Simulation summary

hybrid DFT (HSE06) predicts that an ordered AlAs0.5Sb0.5(11-20) slab [P3m1] (6.3 Å film) has an E_vac − E_CBM of 4.30 eV.

DFT-PBEsol gives Cd7SnS2Se6 [Cm] (remark: doubtful: it relaxed to a cell whose proportions differ from the given one's by over 8%) a mean density of states in a window of roughly ±0.4 eV centred on E_F of 0.133 states/eV per atom.

DFT-PBEsol predicts that Na substituting for Sr in BaSrSnO4 [Cmcm] (1 in 6) has a net μ_spin per cell of 0.918 μB and a largest local spin magnetic moment μ_spin of 0.066 μB.

rVV10 gives substitutional vanadium on the Nb site in ZrNbTe4 [P-3m1] (1 in 4) an energy of substitution of 0.27 eV.